c-boron nitride, C_N–V_N pair, lowest-energy structure taken separately for each charge by DD-r²SCAN (remark: not checked against measurements) → (1+/0) level relative to the valence band maximum 1.81 eV, d(E_T − E_V)/dp, +1/0 level -17 meV/GPa, d[E_C − ε(+1/0)]/dP 21 meV/GPa
aluminum nitride, V_Al–H_i pair, lowest-energy structure taken separately for each charge by DD-r²SCAN (remark: the spin is unsure; not checked against measurements) → (0/1-) level relative to the valence band maximum 2.44 eV, d(E_T − E_V)/dp, 0/-1 level -5 meV/GPa, d[E_C − ε(0/-1)]/dP 48 meV/GPa
monoclinic hafnium oxide (space group P21/c), vanadium-on-hafnium substitution, lowest-energy structure taken separately for each charge by DD-r²SCAN (remark: not checked against measurements) → (0/1-) level relative to the valence band maximum 2.68 eV, d(E_T − E_V)/dp, 0/-1 level 24 meV/GPa, d[E_C − ε(0/-1)]/dP -16 meV/GPa
rhombohedral antimony telluride, N_Te, 6c site, 3-fold coordinated by antimony, average site–Sb distance 3.00 Å by HSE06 + a hydrogenic model with r²SCAN's band mass (remark: an unsure finite-size correction; spin-orbit coupling matters here, and is left out; this method missed its lab check) → (0/1-) level relative to the valence band maximum 0.00 eV, (0/1-) level's depth below the conduction band minimum 0.43 eV
beta-silicon nitride (space group P63/m), Ge_Si–V_N pair, 3-fold Si-coordinated N site, mean distance 1.73 Å, total magnetic moment 0 μB for q = +1 and 1 μB for q = 0, metastable configuration for q = +1 by DFT-HSE06 → (1+/0) level relative to the valence band maximum 2.59 eV, (1+/0) level's depth below the conduction band minimum 3.18 eV
indium gallium zinc oxide (space group R3m), Pt_Zn by r²SCAN with HSE06 band edges (remark: spin-orbit coupling matters here, and is left out; less sure for a partly filled d or f shell; the host's gap may be too narrow) → (2+/1+) level relative to the valence band maximum 1.37 eV, (2+/1+) level's depth below the conduction band minimum 1.65 eV, (1+/0) level relative to the valence band maximum 2.25 eV, (1+/0) level's depth below the conduction band minimum 0.78 eV
silicon, Pt_Si, M_tot = 0 μ_B at q = +2, M_tot = 1 μ_B at q = +1 by DFT-r2SCAN (remark: one charge would lose its carrier to a band; this method missed its lab check) → (2+/1+) level relative to the valence band maximum -0.06 eV, (2+/1+) level's depth below the conduction band minimum 0.84 eV [experimental value: Si (Fd-3m): defect level above the valence band 0.08 eV (for Pt, double donor, substitutional), defect level above the valence band 0.09 eV (single crystal, for Pt, double donor, +/++, substitutional, DLTS)]
Janus 2H MoSSe monolayer (no substrate) with substitutional S_Mo by rev-vdW-DF2 (remark: an unsure charge correction; such values missed their lab check) → (1-/2-) level relative to the valence band maximum 2.19 eV, (1-/2-) level's depth below the conduction band minimum -0.58 eV, (-1/-2) transition level referenced to vacuum -3.67 eV
alpha-alumina (space group R-3c), F_O–H_i pair, lowest-energy structure taken separately for each charge by DD-r²SCAN (remark: the pair may not be bound; not checked against measurements) → (2+/0) level relative to the valence band maximum 6.04 eV, d(E_T − E_V)/dp, +2/0 level -4 meV/GPa, d[E_C − ε(+2/0)]/dP 54 meV/GPa
wurtzite GaN (space group P63mc), interstitial Pd by r²SCAN with HSE06 band edges (remark: a lower state may be missing; less sure for a partly filled d or f shell; a charge may not be stable; an unsure finite-size correction; the host's gap may be too narrow) → (3+/2+) level relative to the valence band maximum 0.09 eV, (3+/2+) level's depth below the conduction band minimum 3.13 eV
4H-silicon carbide, Ir_i, lowest-energy structure taken separately for each charge by DFT-r2SCAN (remark: not checked against measurements) → (1+/0) level relative to the valence band maximum 1.40 eV, d(E_T − E_V)/dp, +1/0 level 1 meV/GPa, d[E_C − ε(+1/0)]/dP 1 meV/GPa
La_Pt defect in a free-standing 1T-PtSe2 monolayer by dielectric-dependent range-separated hybrid r²SCAN (remark: such values missed their lab check) → (1+/0) level relative to the valence band maximum 0.48 eV, (1+/0) level's depth below the conduction band minimum 1.99 eV, (+1/0) transition level referenced to vacuum -5.96 eV, (0/1-) level relative to the valence band maximum 1.27 eV, (0/1-) level's depth below the conduction band minimum 1.21 eV, (0/-1) transition level referenced to vacuum -5.18 eV
ordered Ge0.25Si0.75 (space group P-4m2), Mn_Si, ordered alloy, host site 2g (neighbors: 2 × Si, 2 × Ge, ⟨d⟩ = 2.38 Å) by DD-RSH-CAM (remark: less sure for a partly filled d or f shell; a charge may not be stable; this method missed its lab check) → (1+/0) level relative to the valence band maximum 0.11 eV, (1+/0) level's depth below the conduction band minimum 0.78 eV
B-tantalum pentoxide, Fe_i by DD-RSH-CAM (remark: a lower state may be missing; less sure for a partly filled d or f shell; an unsure finite-size correction; the carriers may be the host's own; a charge may not be stable; this method missed its lab check) → (6+/3+) level relative to the valence band maximum 1.15 eV, (6+/3+) level's depth below the conduction band minimum 4.51 eV
rhombohedral aluminum fluoride, In_Al by r²SCAN with HSE06 band edges (remark: a charge may not be stable; the host's gap may be too narrow) → (0/1-) level relative to the valence band maximum 9.14 eV, (0/1-) level's depth below the conduction band minimum 1.37 eV, (1-/2-) level relative to the valence band maximum 9.30 eV, (1-/2-) level's depth below the conduction band minimum 1.21 eV
substitutional O on the Te sublattice next to an adjacent V_Te in the same Te sublayer of unsupported monolayer 2H-MoTe2 by r²SCAN+rVV10 (remark: such values missed their lab check) → (1+/0) level relative to the valence band maximum -0.25 eV, (1+/0) level's depth below the conduction band minimum 1.42 eV, (+1/0) transition level referenced to vacuum -5.33 eV, (0/1-) level relative to the valence band maximum 0.89 eV, (0/1-) level's depth below the conduction band minimum 0.28 eV, (0/-1) transition level referenced to vacuum -4.18 eV